DFT results

According to GGA-PBEsol, a Pd_Ni center in hcp nickel (1 in 36) has an electronic density of states near the Fermi level (within about 0.4 eV) of 1.619 states/eV per atom, a spin polarization near the Fermi level of -71.61 %, a net spin magnetisation per cell of 23.32 μB and a largest local spin magnetic moment μ_spin of 0.688 μB.
According to r²SCAN, Al₁₂MoNb₂ (Cm) has an electronic density of states near the Fermi level (within about 0.4 eV) of 0.418 states/eV per atom and a mixing energy relative to MoAl₄ and NbAl₄ in the Cm structure of 7.364 meV per atom.
At the MS-PBEl level, Ag₃Te (Pm3̄m) (remark: doubtful) shows an electronic density of states near the Fermi level (within about 0.4 eV) of 0.222 states/eV per atom.
At the LDA level, Ni₃B (trinickel boride) (Cmcm) shows an electronic density of states near the Fermi level (within about 0.4 eV) of 0.844 states/eV per atom.
At the HSE level, GaPt₂Mg (P4/mmm) shows an electronic density of states near the Fermi level (within about 0.4 eV) of 0.190 states/eV per atom.
According to HSE, an Al_In center in InHf₃N₂ (P6₃/mmc) (1 in 6) has an electronic density of states near the Fermi level (within about 0.4 eV) of 0.334 states/eV per atom.
At the LDA level, Te substituting for S in NbWSSe3 (Pmn21) (1 in 4) shows an electronic density of states near the Fermi level (within about 0.4 eV) of 0.469 states/eV per atom.
According to GGA-PBEsol, a Nb_W center in RuW₃ (Pm3̄n) (1 in 24) has an electronic density of states near the Fermi level (within about 0.4 eV) of 0.938 states/eV per atom.
According to r²SCAN+SOC, an In_Pt center in MoPt2-type Pt₂W (10% In) has an electronic density of states near the Fermi level (within about 0.4 eV) of 0.524 states/eV per atom.
At the GGA-PBEsol level, Zn substituting for Ga in Mg4RhGa (I4/mcm) (1 in 4) shows an electronic density of states near the Fermi level (within about 0.4 eV) of 0.395 states/eV per atom.
According to TM, a B_C center in ZnTa₃C₂ (P6₃/mmc) (1 in 16) has an electronic density of states near the Fermi level (within about 0.4 eV) of 0.376 states/eV per atom.
According to GGA-PBEsol, TiTaCoRuAl4 (Pmm2) has an electronic density of states near the Fermi level (within about 0.4 eV) of 0.661 states/eV per atom and a mixing energy relative to TiTaCo₂Al₄ and TiTaRu₂Al₄ in the P4mm structure of 2.551 meV per atom.